Calculated properties

VW3N4 [Imm2] by r2SCAN-L (remark: doubtful: it includes the strain energy of another functional's geometry) => formation energy from the elements -0.50 eV/atom
Cs-K-Cd-Pb compound CsKCdPb [Ama2, orthorhombic], Ba incorporated on the K sublattice, 25% Ba doping by r2SCAN+rVV10 (remark: doubtful) => total magnetic moment per cell 0.407 μ_B, maximum site-projected spin moment 0.033 μ_B
La-Ni-Bi compound LaNiBi [F-43m, cubic], (110) slab, 11.7 Å thick film by HSEsol => ionization potential (IP) 3.57 eV
Zn2Si2PAs3 [C2], S substituting for P, 1 in 4 by r²SCAN => lattice parameter along the a axis 12.26 Å, lattice parameter b 5.512 Å, length of lattice vector c 5.579 Å, average distance from the dopant site to its 4 nearest neighbors 2.406 Å, change in average atomic volume 0.345 %